DFT results

ScTaO4 (space group I41/a) (at 20 GPa) was studied in r2SCAN meta-GGA, where its electron effective mass equals 1.70 mₑ.